(2×1) Si(100) with Cl on every dimer atom, one each, etch step (*Si)2(*SiCl)GeCl + HCl(g) → (*Si)2GeCl2 + *SiHCl (HCl breaking the Ge-Si dimer bond; Ge in place of the reacting Si atom), simulation cell with a 1.18 nm² cross-section parallel to the surface by r2SCAN+rVV10 -> new germanium–chlorine bond length in the product 2.17 Å, new silicon–hydrogen bond length in the product 1.49 Å